Simulation summary

compound, space group, case, theory, mean transverse strain [%]
SnSi3, P-4m2, +2.25% uniaxial strain along [110], GGA-PBE, -0.610